Calculated properties

- TlY2Pa3O12 [P-3m1, No. 164]: r2SCAN meta-GGA magnetic moment per atom 0.00 Bohr magnetons per atom
- CsBa3(CN2)(N3)F4 [P-42m]: r2SCAN+rVV10 magnetic moment per atom 0.00 Bohr magnetons per atom
- Lu9Zr10N20 [R-3m, No. 166]: a learned potential, on a structure that the potential relaxed and DFT didn't volume of the MLFF-optimized structure without DFT optimization 12.53 A^3/atom, ΔE_f with both energy and relaxation from an ML potential instead of DFT -1.897 eV per atom, MLIP energy above competing phases (MLIP-relaxed structure, no DFT relaxation) 55 meV atom⁻¹
- LiVO3·H2O [P1, No. 1]: HSE06 hybrid DFT calculated minimum vertical gap between the valence and conduction bands 4.15 eV